Computed values

With revPBE, we obtain for a two-dimensional crystal of WMoS₄ (uniaxial strain εxx = +1%, x ∥ shortest lattice vector) an electron affinity of 3.98 eV. With DFT-r2SCAN, we obtain for a two-dimensional crystal of Mo₂S₃Se (remark: doubtful) an electron affinity of 4.49 eV. Calculations on a two-dimensional crystal of Ge₂MoCrTe₆ with DFT-PBE yield an electron affinity of 4.79 eV. Calculations on a two-dimensional crystal of WSTe with DFT-PBEsol (remark: doubtful) yield an electron affinity of 3.91 eV. Calculations on a two-dimensional crystal of SnS₂ with DFT-PBE yield an electron affinity of 5.26 eV. With DFT-PBE, we obtain for a two-dimensional crystal of Sn₃GeS₈ (uniaxial strain εxx = +3%, x ∥ shortest lattice vector) an electron affinity of 5.96 eV. Calculations on a sheet of MoTe2 with DFT-PBE yield an electron affinity of 3.79 eV. With PBE0@PBE, we obtain for a two-dimensional crystal of GaTe (ε_biax = +1% in plane) an electron affinity of 2.95 eV. With HSE06@PBE, we obtain for a sheet of CaH2O2 (-3% biaxial strain in its plane) an electron affinity of 0.95 eV. Calculations on a two-dimensional crystal of BP with revPBE+D3(BJ) yield an electron affinity of 4.21 eV. Calculations on a two-dimensional crystal of NbOBrI (ε_biax = -1.5% in plane) with SCAN yield an electron affinity of 4.51 eV. With DFT-PBEsol, we obtain for a two-dimensional crystal of WCrO₆ (ε_biax = +1% in plane) (remark: doubtful) an electron affinity of 8.09 eV. Calculations on a two-dimensional crystal of In₂AlGaSe₂Te₂ with DFT-PBEsol (remark: doubtful) yield an electron affinity of 4.46 eV. Calculations on a sheet of TiSnS4 (on the lattice of HfSnS4) with DFT-PBEsol yield an electron affinity of 6.35 eV. Calculations on a sheet of GeBiSbS4 (+0.5% biaxial strain in its plane) with HSE06@PBE (remark: doubtful) yield an electron affinity of 4.87 eV. With PBE+U, we obtain for a sheet of Cr4S3OBr4 (+1% biaxial strain in its plane) (remark: doubtful) an electron affinity of 5.38 eV. Calculations on a sheet of InSe with HSE06@PBE yield an electron affinity of 4.04 eV. With DFT-r2SCAN, we obtain for a sheet of Tl2O (-3% biaxial strain in its plane) an electron affinity of 3.98 eV. Calculations on a two-dimensional crystal of Bi₂S₃ with DFT-PBE yield an electron affinity of 5.36 eV. With DFT-PBEsol, we obtain for a two-dimensional crystal of Hf₃Zr₂S₁₀ (uniaxial strain εxx = +1%, x ∥ shortest lattice vector) an electron affinity of 5.26 eV. With DFT-PBE, we obtain for a two-dimensional crystal of HfZrS₂Se₂ an electron affinity of 5.24 eV. With HSE06@PBE, we obtain for a two-dimensional crystal of Mg₂H₂O₃ an electron affinity of 0.89 eV. With revPBE, we obtain for a sheet of Al5InTe3Se3 (+4% biaxial strain in its plane) (remark: doubtful) an electron affinity of 3.93 eV. With DFT-PBEsol, we obtain for a sheet of BaSn3O4 (remark: doubtful) an electron affinity of 1.17 eV.